compound, space group, system, method, electron affinity [eV]
orthorhombic IrSbTe, Pca2_1, "(100) surface, 6.4 Å slab", DFT (PBE), 4.36